Simulation summary

- adsorbate-free Si(001)-(2x1), band of the Si-H stretch of SiH bonded to two Cl and Ge (one mode per cell) at the reacting site after the step SiH2Cl2(g) → SiHCl2* + H* (at the two atoms of one dimer (bare Ge and bare Ge)), computational cell 2.4 nm² in area: r²SCAN+rVV10 (remark: not checked against measurements; this method's intensities are noisy on Si and Ge, and weak ones by twofold or more; the product may have lower forms) IR intensity per cell with the field normal to the surface 0.1 km/mol
- amorphous In-Ga-Zn oxide (In:Ga:Zn = 1:2:1), O atom (neighbours Ga at 1.82 Å (which has 3 O), Ga at 1.91 Å (5 O), Zn at 1.94 Å (4 O); 3.12 Å from the defect) at an O vacancy (charge +1; the missing O was bonded to 1 In, 1 Ga and 1 Zn; nearest metals Ga at 1.9 Å, Zn at 2.3 Å, In at 2.5 Å, Ga at 3.2 Å and Zn at 3.2 Å): HSE06 on r²SCAN geometries (remark: a learned potential made the glass; this form is never the stable one in HSE06) l = 0 component of the spin population in the atom's PAW augmentation sphere 0.008 electrons, l = 1 projected spin population in the atom's PAW augmentation sphere 0.038 electrons
- molybdenum silicide (MoSi2) (I4/mmm), Sn in an interstitial position (Sn_i): PBEsol on r²SCAN geometries (remark: not checked against measurements; may not be converged with the cell's size; a lower, disordered structure isn't counted; it pushes an atom of Si off its site) impurity formation energy of Sn with μ_Sn = E_bulk(Sn) 7.32 eV
- CH3-terminated amorphous SiO2 (4.1 Si-CH3 nm⁻²), surface Si atom (bonded to 3 O, and to F of the adsorbate; 1.5 Å below the adsorbate-free surface's top heavy atom) beside reacted atomic F (bonded to the surface, from which CH3 came loose), 0.69 nm⁻² coverage: HSE06 ΔSCF on r²SCAN+rVV10 geometries (remark: its lab check passed, but had no case like this; one small patch, and a learned potential made the glass; other products may be lower) silicon 2p3/2 ionisation energy referred to the adsorbate-free surface's vacuum level after calibration against a single measured line 108.55 eV, Si 2p3/2 chemical shift referenced to the substrate's own Si 2p3/2 line 0.45 eV
- gas-phase reaction HfCl4 + cyclo[NHSiH2NHSiH2] → Hf(NHSiH2NHSiH2Cl)Cl3, second reactant: a molecular model of a silazane ring of two Si; surface modeled: silicon nitride: transition-state theory with Eckart tunneling on PBE0-D3(BJ)//ωB97X-D3(BJ) (remark: not checked against measurements; a structure keeps a stray imaginary mode; overstated, as the saddle lies below the reactants) log10 k at 100 °C (high-pressure limit, k in cm³ molecule⁻¹ s⁻¹) -11.6, log10 k at 200 °C (high-pressure limit, k in cm³ molecule⁻¹ s⁻¹) -12.3, log10 k at 300 °C (high-pressure limit, k in cm³ molecule⁻¹ s⁻¹) -12.7, log10 k at 400 °C (high-pressure limit, k in cm³ molecule⁻¹ s⁻¹) -13.0
- amorphous InGaZnO4, O atom (bonded to 2 Ga and 1 Zn; 3.04 Å from the defect) at interstitial H (charge -1; as H on metal; nearest metals Zn at 1.8 Å, In at 2.0 Å, Ga at 2.8 Å, Ga at 3.1 Å and In at 3.2 Å): r2SCAN (remark: not checked against measurements; a learned potential made the glass; usually not the lowest form at this charge; without the cell's charged background, about 0.2 eV higher per unit of positive charge; with the core hole its sign may differ) initial-state oxygen 1s core-electron binding energy minus its mean value in the film without defects -0.28 eV, initial-state O 1s core-level binding energy shift relative to the same atom in the defect-free structure 0.15 eV
- a single Mo adatom on Ta(110) with Ru in a quarter of its top layer: r²SCAN+rVV10 (remark: a lower site may have been missed; the added element's arrangement is assumed) minimum adatom–Ta distance at the TS of the lowest-barrier hop 2.40 angstrom, saddle-point height over the outermost atom of the clean surface, lowest-energy hopping path 1.87 angstrom, QTAIM (Bader) charge at the saddle point of the lowest-barrier hop -0.30 e, Hirshfeld spin moment (absolute value) of the diffusing adatom at the top of the lowest hopping barrier 1.39 Bohr magnetons
- adsorbate-free Pt(111), surface Pt atom (bonded to 9 Pt, and to C of the adsorbate; 0.1 Å above the adsorbate-free surface's top heavy atom; one of 5 alike) beside the adsorbed product of the step Mo(CO)6 → Mo(CO)5* + CO*, 0.94 nm⁻² coverage: PBEsol ΔSCF on r²SCAN+rVV10 geometries (remark: its lab check passed, but had no case like this; the program warned about the relaxation's electronic state; the product may have lower forms) Pt 4f7/2 core-level binding energy relative to EF (calibrated against one experimental peak) 71.13 eV, Pt 4f7/2 chemical shift referenced to the substrate's own Pt 4f7/2 line 0.07 eV
- reaction Ti(N(CH3)2)2* → Ti(N(CH3)2)* + N(CH3)2* on Si-terminated C49-TiSi2(021) (axes a < c < b): r²SCAN+rVV10//rev-vdW-DF2 (remark: this method puts whole depositions too far uphill) reaction energy E_rxn, non-interacting separate adsorbates -0.30 eV
- dissociative ionization of gaseous Ru(C2H4)(CO)2 by electron impact to give Ru(C2H4)(CO) + CO⁺ + 2 e⁻: PBE0-D3(BJ)//ωB97X-D3(BJ) (remark: not checked against measurements; a ground state's spin is unsure) 0 K thermochemical threshold energy 16.00 eV
- gas-phase dissociation Si(CH2Ph)Cl3 → Si(CH2Ph)Cl2 + Cl: ωB97M-V//ωB97X-D3(BJ) (remark: not checked against measurements) bond dissociation energy at 0 K 4.87 eV
- O vacancy in the near-interface region of amorphous Al2O3 on (001)-oriented bixbyite In2O3, 4.7 Å into the bixbyite In2O3 from interface 1, at a site bonded to 4 In: HISS (remark: one site in one model; the same calculation in HSE06 missed its lab check) U_eff (q = +1) 0.08 eV
- S-vacancy defect in a free-standing MoS2 monolayer (2H, tensile strain εxx = εyy = 2%): dielectric-dependent range-separated hybrid r²SCAN (remark: a charge is only barely stable) stable defect charge q (EF = midgap) 0.00 e, highest stable charge state 1 e, lowest stable charge state -1 e
- a-GaZnO (Ga:Zn = 1:1), Zn atom (bonded to 4 O; 1.83 Å from the defect) at an O vacancy (charge 0; the missing O was bonded to 1 Ga and 3 Zn; nearest metals Ga at 1.6 Å, Zn at 1.8 Å, Zn at 2.5 Å, Zn at 2.7 Å and Ga at 3.6 Å): LAK on r²SCAN geometries (remark: such values missed their lab check; a learned potential made the glass) electric quadrupole interaction constant C_Q(⁶⁷Zn) 20.3 MHz
- adsorbate-free Ru(0001), surface Ru atom (bonded to 9 Ru, and to N of the adsorbate; level with the adsorbate-free surface's top heavy atom) beside intact adsorbed imidazole, 0.99 nm⁻² coverage: r²SCAN ΔSCF on r²SCAN+rVV10 geometries (remark: its lab check passed, but had no case like this) Ru 3d5/2 core-level binding energy relative to EF (calibrated against one experimental peak) 279.84 eV, Ru 3d5/2 chemical shift referenced to the substrate's own Ru 3d5/2 line -0.15 eV, Ru 3d5/2 XPS shift due to initial-state effects, measured from the substrate's own peak -0.14 eV, final-state contribution to the Ru 3d5/2 core-level shift relative to the substrate peak -0.01 eV
- gaseous (N,N'-diisopropylacetamidinato)copper dimer ([Cu(iPr-amd)]2), C atom (bonded to H, N and 2 C; one of 4 alike), isolated molecular species: RPBE ΔSCF on r²SCAN+rVV10 geometries (remark: its lab check passed, but lacked some of these elements) carbon 1s ionisation energy referred to the vacuum level and calibrated against one measured line 290.71 eV, C 1s core-level shift with respect to C bound to 4 H atoms in gaseous CH4 -0.13 eV